Computed values

tetragonal CuIn2AsS2 (space group I-4m2, no. 119), (100) surface plane, d_slab = 10.2 Å / HSE06 / calculated smallest valence-to-conduction band gap at the same k-point: 0.241 eV
tetragonal CaMgLa2 (space group P4/mmm, no. 123), (110) surface plane, d_slab = 8.5 Å / r2SCAN+D3(BJ)-ATM / vacuum work function: 2.87 eV
monoclinic Pb2SO4F2 (space group C2/c, no. 15), (001) surface plane, d_slab = 16.4 Å / MS0 (remark: doubtful: it includes the strain energy of another functional's geometry) / E_surf: 0.29 J/m^2
monoclinic Ti2V2SiC2 (space group C2/m, no. 12) / PBEsol / volume: 13.0 Å3/atom
monoclinic Au2AgPd7Sn2 (space group Cm, no. 8) / MS-PBEl (remark: doubtful: it includes the strain energy of another functional's geometry) / formation energy referenced to the Amm2 phases of AuAg4Sn and AuPd4Sn: -13.64 meV atom⁻¹
cubic Ba2ScZrO6 (space group Fm-3m, no. 225), C dopant on an O site (C_O), on 1 of 18 sublattice sites / r²SCAN / mean density of states in a window of roughly ±0.4 eV centred on EF: 0.071 states/eV per atom
SrInB2O6 (space group R-3), Sn substituting for In, 1 in 4 / PBEsol / substitution energy: -2.14 eV
rhombohedral CaZrP2 (space group R3m, no. 160) / PBEsol / elastic stiffness coefficient c13: 57.87 GPa / elastic stiffness coefficient c33: 155.5 GPa / elastic stiffness coefficient c44: 52.72 GPa / Voigt-Reuss-Hill Poisson ratio ν_VRH: 0.269 / vL (polycrystal): 6.175 km/s / transverse acoustic velocity vT in polycrystalline form: 3.473 km/s